At the transition-state theory on rev-vdW-DF2//r2SCAN+rVV10 (no better than guessing on published processes) level, the initial uptake of tricarbonyl(trimethylenemethane)ruthenium after the inhibitor 3-hexyne (100 Pa; a full layer wherever it stays) on bare Mo(110) vs. a-SiO₂ (4.1 OH/nm²) (precursor at 10 Pa) (remark: this method missed its lab check on sticking probabilities; first steps on ideal surfaces, not a film's selectivity; one patch of a glass that a learned potential made; the limits are for a further step that takes 1 s or no time; the reference surface relaxed to a lower form; the slab has a lower form; this approach missed its lab check on selectivity; uptake on Mo(110) is rough) shows a lower limit of the common logarithm of the Mo(110)-to-SiO₂ uptake-rate ratio at 250 °C of -13.3, a lower limit of the common logarithm of the Mo(110)-to-SiO₂ uptake-rate ratio at 350 °C of -11.4, an upper bound of log_10(r_Mo(110)/r_SiO₂), r = uptake rate, at 250 °C of -11.0 and an upper bound of log_10(r_Mo(110)/r_SiO₂), r = uptake rate, at 350 °C of -7.3.